Computed values

Cs$_5$OCl$_2$F (No. 36) was studied in r²SCAN+rVV10 shifted to the HSE06 gap, where its n(0) equals 1.68, its ion-clamped dielectric constant equals 2.81, its RI at 589 nm equals 1.71, its birefringence Δn at long wavelengths equals 0.020, its optical anisotropy Δn (589 nm) equals 0.027 and its Abbe number equals 23.